Computed values

r²SCAN+rVV10 predicts that Ga3AlO6 [Pna2_1, No. 33] has an atomic volume of 9.8 Å³/atom.
DFT-PBEsol predicts that Mo2ZnN [P6_3/mmc, No. 194] has a G-modulus of 86 GPa and a modulus of elasticity of 229 GPa.
DFT-HSE06 predicts that Cu2Ga2Si3P4Se4 [P-4] has a magnetization M of 0.00 μB/atom.
DFT-r2SCAN predicts that Mo2Os2Ir5Pt [C2/m] has a ρ of 19.91 g/cm3, an energy above the lowest-energy combination of other phases of 67 meV per atom, a cohesive energy of the solid of 7.10 eV per atom and a N(EF) of 0.68 per eV per atom.
r²SCAN+U+rVV10 predicts that the (010) surface of TiVO4(OH) [P2_1/c, No. 14] has an IP of 7.46 eV.
DFT-r2SCAN gives GaO [Pbca, No. 61] a magnetization M of 0.00 μB/atom.
DFT-r2SCAN predicts that a Na3Li(C2O4)2(001) slab [P1, No. 1] has a surface energy per unit area of 0.34 J/m^2.
DFT-r2SCAN gives a NiCoN(110) slab [P4/mmm, No. 123] a surface energy per unit area of 1.10 J/m^2.
DFT-r2SCAN gives a Ni5Pt3(21-31) slab [R-3m, No. 166] a surface energy per unit area of 2.11 J/m^2.
r²SCAN+rVV10 gives CdIn31P31Te [R3m, No. 160] a B0 of 69 GPa.
r²SCAN+rVV10 gives Mg12SbTe10I [P-4m2, No. 115] a magnetization M of 0.00 μB/atom.
DFT-r2SCAN predicts that a Na2CaP2O7(01-1) slab [P-1, No. 2] has a surface energy per unit area of 0.65 J/m^2.
DFT-HSE06 gives BeGa7Al7PbAs16 [C2, No. 5] an atomic volume of 23.0 Å³/atom.
band alignment in G0W0 (on r²SCAN's bands) predicts that a LiTlBa2Mg4W2O8(PO4)4(001) slab [C2, No. 5] has a G0W0 ionization potential of 11.07 eV and a G0W0 electron affinity of the most stable surface of 6.25 eV.
DFT-r2SCAN predicts that a Ti6Ru2C5(0001) slab [R-3m, No. 166] (slab: large) has a F adsorption energy (r2SCAN) of -1.41 eV.
DFT-r2SCAN gives a Rh3Cu2Al4(107) slab [I4/mmm, No. 139] a workfunction of 4.78 eV.